Computed values

Pb3Hg2Se5 in R3m by HSE06 hybrid DFT => theoretical minimum direct energy gap 1.255 eV
TaRu$_{3}$Al$_{2}$ in Cmmm, no. 65 by DFT (PBEsol) => electrical resistivity at 300 K 9.0 micro-ohm cm
BaV2PdO8 in P-3 by DFT (PBEsol) => theoretical band gap 1.79 eV
CsLiS in R-3m, no. 166 by r2SCAN meta-GGA => crystallographic density D$_{x}$ 3.100 g cm⁻³, average nearest-neighbor distance 2.667 Å, a 4.465 Å, c-axis length 32.00 Å, mean Li-site bond distance (CN = 4) 2.631 Å
1T-PtS$_{2}$ in P-3m1, no. 164 by HSE06+D3 => theoretical minimum direct energy gap 1.716 eV
CaLa2AlO in P4/mmm by HSE12s (remark: without LO-TO splitting) => ω$_{max}$(Γ) 330 cm^-1
RhInO$_{4}$ in P2$_{1}$/c, no. 14 by rMS-RPBEl => electronic density of states near the Fermi level (within about 0.4 eV) 0.624 states/eV per atom
Ga$_{2}$SbS$_{4}$ in I4/m, no. 87, under biaxial strain of +1.6% in the (001) plane by mBEEF (remark: doubtful: a missing or small moment may come from starting with too little spin, or none) => electronic density of states near the Fermi level (within about 0.2 eV) 0.712 states/eV per atom
V$_{3}$NbN$_{4}$ in I4/mmm, no. 139 by HSE06 hybrid DFT => electronic density of states near the Fermi level (within about 0.2 eV) 0.547 states/eV per atom
PbZn$_{3}$S$_{4}$ in P-43m, no. 215 by TM => formation energy from the elements -0.54 eV/atom
GaAl$_{3}$BP$_{5}$ in R3m, no. 160 by vdW-DF-cx => theoretical band gap 0.97 eV
cotunnite-type PbBr$_{2}$ in Pnma, no. 62, at 4 gigapascals by HSE06 hybrid DFT => theoretical minimum direct energy gap 4.154 eV; vs experiment: PbBr2 (Pnma) at ambient pressure: band gap = 4.23 eV (from exciton spectrum)
CaMgS2 in P4/mmm, +2.4% biaxial strain in the (001) plane by LC-ωPBE => theoretical minimum direct energy gap 8.073 eV
ScPdCuSn in F-43m, no. 216 by r2SCAN+SOC => formation energy from the elements -0.64 eV/atom
SnSiP$_{2}$ in I-42d, no. 122, at the lattice parameters of ZnSiP$_{2}$ by DFT (PBEsol) => min. optical phonon freq. at Γ (imag. as negative) -128.8 cm^-1
InGa$_{3}$AlSb$_{5}$ in R3m, no. 160 by DFT (PBEsol) (remark: without LO-TO splitting) => ω$_{max}$(Γ) 315 cm^-1